Formula & System & Method & Remark & Zn 2p3/2 binding energy (referenced to the vacuum level of the adsorbate-free surface, calibrated to one measured line) [eV] \\
\hline
bare amorphous InGaZnO4 substrate & surface Zn atom (bonded to 3 O, and to F of the adsorbate; 1.6 Å below the adsorbate-free surface's top heavy atom; one of 2 alike) beside reacted ClF3 (split into ClF2 (on In and O) and F (on Zn)), adsorbed at an areal density of 0.86/nm² & PBEsol ΔSCF on r²SCAN+rVV10 geometries & its lab check passed, but had no case like this; one small patch, and a learned potential made the glass; its calibration, in a metal, may not carry over; other products may be lower & 1027.23 \\